First-principles data

Crystal	Symmetry	System	Functional	Remark	Magnetization M [Bohr magnetons per atom]	observed
Mn$_{4}$C$_{3}$O	No. 65	-	HSEsol	-	1.66	-
Cu$_{5}$Pt$_{4}$Co$_{3}$	No. 156	constrained to the Co$_{3}$Ag$_{4}$Cu$_{5}$ lattice	DFT (r2SCAN)	-	0.51	-
VFe2Sn3	Cmmm	-	DFT-PBEsol	-	0.71	-
IrNi5	C2/m	+1.6% uniaxial strain along [001]	DFT-PBEsol	-	0.51	-
Ga$_{3}$Co$_{4}$Cr	No. 123	at 12 gigapascals	DFT (LDA)	-	0.39	CoCr0.25Ga0.75 (alloy) at ambient pressure: saturation moment per atom = 0.35 μB (0 K, quenched, bulk magnetic measurements)
NiPtFe$_{4}$	No. 65	+1.6% equibiaxial strain in (001), other strain components zero	DFT-PBEsol	-	1.89	-
NiAgI$_{4}$	No. 5	+3% shear, axes [010] and [100]	DFT-PBEsol	-	0.00	-
Fe2N	P-31m	-	DFT-PBEsol	-	0.89	Fe2N (ζ, Pbcn): saturation moment per atom = 0.033 μB
InFe$_{2}$Hf	No. 123	-	WC	-	0.26	-
Ni$_{4}$PdCo$_{2}$Pt	No. 115	-	DFT (LDA)	-	0.85	-
AuTi	No. 221	constrained to the WAu lattice	DFT (LDA)	doubtful	0.00	-
Co$_{2}$USi$_{2}$	No. 69	(001) in-plane biaxial strain of +3%	mBEEF	-	0.26	-
Ca2NiO4	I4/mmm	spins alternating (001) planes	hybrid DFT (HSE06)	doubtful: the run may have ended in a false, metastable or unconverged electronic or spin state	0.00	-
MnW5	Cmmm	spins ferromagnetic	TM	-	0.27	-
CrN	No. 139	(110) in-plane biaxial strain of +1%	DFT-PBEsol	-	0.00	-
FeRu$_{2}$Zr$_{3}$	No. 123	at 12 gigapascals	SCAN+rVV10	-	0.07	-
Mn$_{2}$PdFeN	No. 123	-	MS-PBEl	-	2.08	-
IrCrHf$_{2}$	No. 123	-	DFT (LDA)	-	0.20	-
Pd$_{6}$MnTa	No. 123	at 15 gigapascals	DFT (LDA)	-	0.55	-
SnAlFe$_{6}$C$_{2}$	No. 225	-	DFT-PBEsol	-	0.11	-
Pt$_{5}$Cr	No. 6	-	hybrid DFT (HSE06)	doubtful: this method may have relaxed the cell to another structure than the given one	0.00	-
RbTiBr3	P63/mmc	-2.4% biaxial strain in the (11-20) plane, other dimensions held	DFT (LDA)	-	0.23	-
CoSrSb	No. 194	constrained to the SrPdSb lattice	DFT (r2SCAN)	-	0.62	-
Co3Ni	P-6m2	at 8 GPa	DFT (r2SCAN)	-	1.49	-